DFT results

Compound; Space group; Case; Theory; Average nearest-neighbor outward relaxation at the defect site [Å]; max. displacement of host atoms [Å]
TaW2MoAs6; Cm, #8; neutral tungsten antisite on the arsenic site (W_{As}) (next to 1 Mo and 3 W), supercell of 30 atoms; r2SCAN meta-GGA; -0.044; 0.157